DFT results

ωB97M-V//r2SCAN+rVV10 run on alpha-cristobalite SiO2(101) with 4.9 surface Si-H sites/nm², reaction Si-H* + BuSH → Si-SBu* + H2 (BuSH = butanethiol), simulation cell cross-section 1.63 nm² (remark: not checked against measurements) finished: reaction energy before product desorption, relative to the separated reactants = -0.78 eV, overall energy change of reaction from isolated reactants to isolated products = -0.75 eV, desorption energy E_des of the gas-phase product = 0.03 eV
r2SCAN+rVV10//rev-vdW-DF2 run on reaction Al(N(CH3)2)2* + TiCpCl3* → Al(N(CH3)2)2Cl* + TiCpCl2* on Al-terminated Al3Ti(110) (remark: this method puts whole depositions too far uphill; may include the slab's own magnetism) finished: Δ_rE for separately adsorbed species = -1.25 eV
optB88-vdW//rev-vdW-DF2 run on cyclo[C(CHC)CHCHCHCH]_ad + O_ad → cyclo[C(CHC)CCHCHCH]_ad + OH_ad on the (0001) surface of Ru (remark: not checked against measurements) finished: Δ_rE for separately adsorbed species = 1.37 eV
optB88-vdW//rev-vdW-DF2 run on reaction Rh(EtCp)(chd)* + O* → Rh(chd)* + cyclo[C(CH2CH3)(O)CHCHCHCH]* on Rh(211), chd: 1,3-cyclohexadiene (remark: this method puts whole depositions too far uphill) finished: Δ_rE for separately adsorbed species = -0.68 eV